compound & space group & system & method & remark & result \\
\hline
Li2B2O4(OH)4 & P21/c & - & DFT-HSE06 & - & electronic permittivity 2.31; refractive index 1.52; birefringence 0.098; reflectance below the gap 0.043; electronic polarisability 9.68 Å³ per formula unit \\
Hf2ZrNiPd3As4 & No. 6 & mobile holes (h⁺) & r²SCAN + spin-orbit coupling & The undoped crystal's own electrons and holes change the coefficient by 10 μV/K or more up to 10²⁰ per cm³ at 300 K, up to 10²¹ at 600 K and up to 10²¹ at 900 K, and the second set's often at heavier doping and lower temperature too. Those values, of which some even have their sign reversed, hang on the overlap, and on giving electrons and holes the same relaxation time. r2SCAN can close a real gap. HSE06 gives these bands no gap & highest power factor over relaxation time (300 K) 3.2 ×10¹⁰ W/(m K² s); highest power factor over relaxation time (600 K) 4.5 ×10¹⁰ W/(m K² s); highest power factor over relaxation time (900 K) 3.7 ×10¹⁰ W/(m K² s) \\